We ran r²SCAN on Ag2CrInO4 [C2/m] (remark: not the ground state) and found that its formation energy is -1.4 eV/atom.
When ZrSn2GeO8 [I-4, No. 82] is calculated with r²SCAN, the formation energy is -2.2 eV/atom.
When Ga5NAs4 [I-4m2, No. 119] is calculated with r²SCAN, the formation energy is -0.3 eV/atom.
We ran rMS-RPBEl on Sc2ZrTiAg8 [I4/mmm, No. 139] (remark: doubtful: it includes the strain energy of another functional's geometry) and found that its formation energy is -0.2 eV/atom.
We ran r²SCAN on LiGaSSe [I2_12_12_1, No. 24] and found that its formation energy is -1.1 eV/atom.
We ran PBEsol on Cs3RbH4Se4 [P1, No. 1] and found that its formation energy is -0.7 eV/atom.
When BaCaPbBi [Pmmm, No. 47] is calculated with rev-vdW-DF2, the formation energy is -0.6 eV/atom.
When CsCuClBr [Cmcm, No. 63] is calculated with r²SCAN, the formation energy is -1.4 eV/atom.